First-principles data

According to rev-vdW-DF2, free-standing 2H-WSe2 monolayer with an H interstitial inside the layer has a preferred charge state when the Fermi level lies at the middle of the band gap of 1 e.